First-principles data

r2SCAN meta-GGA gives La6MoO12 (R-3) an average volume per atom of 16.0 Å³/atom.

r2SCAN+rVV10 gives CuMg2GaSe4 (I-42m) an average volume per atom of 23.7 Å³/atom.

r2SCAN meta-GGA predicts that In2Ti5N3 (R-3m) has an average volume per atom of 13.3 Å³/atom.

r2SCAN meta-GGA gives TaAl2 (I41/amd) an average volume per atom of 15.9 Å³/atom.